At the r2SCAN + SOC level, hole carriers in orthorhombic Sr2ScAlSe5 (Cmc2_1, No. 36) shows a Seebeck coefficient at 300 K (doping 1e+18 per cm³) of 489 μV/K, a Seebeck coefficient at 300 K (doping 1e+19 per cm³) of 297 μV/K, a Seebeck coefficient at 300 K (doping 1e+20 per cm³) of 139 μV/K and a Seebeck coefficient at 300 K (doping 1e+21 per cm³) of 37 μV/K.